Within r2SCAN+rVV10, monoclinic PdH6C4O4(20-1) (#11) is found to have a specific surface energy of 0.13 J/m2.